When molybdenum atoms randomly occupying silicon lattice sites in MoSi2 (space group I4/mmm, tetragonal) (defect site fraction 12.2/100 overall, 18% on Si sites, spin-polarized with FM initial guess) is calculated with LDA on PBEsol geometries (remark: a cell changed shape, which a film might not allow; relaxed without spin), the mean size of an atom's magnetic moment is 0.00 μB and the largest size of an atom's magnetic moment is 0.00 μB. When Co50W50 in amorphous form (melt-quenched, ferromagnetic initial moments) is calculated with LDA on PBEsol geometries (remark: a learned potential made the glass), the mean size of an atom's magnetic moment is 0.00 μB and the largest size of an atom's magnetic moment is 0.14 μB. When vanadium atoms randomly occupying aluminum lattice sites in AlNi (space group Pm-3m, cubic) (defect site fraction 2.8/100 overall, 6% on Al sites, spin-polarized with FM initial guess) is calculated with r²SCAN on PBEsol geometries (remark: this functional tends to overestimate metals' moments), the mean size of an atom's magnetic moment is 0.02 μB and the largest size of an atom's magnetic moment is 1.14 μB. When O atoms dispersed at random in the lattice interstices of Si2V (space group P6_222, hexagonal) (c = 12.2/100 per lattice site, FM starting guess) is calculated with PBEsol (remark: the interstitials may not be on their most stable site), the mean size of an atom's magnetic moment is 0.00 μB and the largest size of an atom's magnetic moment is 0.53 μB. When site-exchange disorder in AlRu (space group Pm-3m, cubic) (Bragg–Williams order parameter 0.51, with 1 for perfect order and 0 for complete disorder, initialized ferromagnetically) is calculated with PBEsol (remark: relaxed without spin), the mean size of an atom's magnetic moment is 0.01 μB and the largest size of an atom's magnetic moment is 1.07 μB. We ran r²SCAN on PBEsol geometries on site-exchange disorder in Al3Ti (space group I4/mmm, tetragonal) (D0₂₂, LRO parameter 0.89 on a scale from 0 (random) to 1 (ordered), ferromagnetic initial moments) (remark: this functional tends to overestimate metals' moments; relaxed without spin) and found that its mean size of an atom's magnetic moment is 0.01 μB and its largest size of an atom's magnetic moment is 0.58 μB. We ran PBEsol on Co35Ta65 in amorphous form (melt-quenched, ferromagnetic initial moments) (remark: a learned potential made the glass) and found that its mean size of an atom's magnetic moment is 0.00 μB and its largest size of an atom's magnetic moment is 0.03 μB.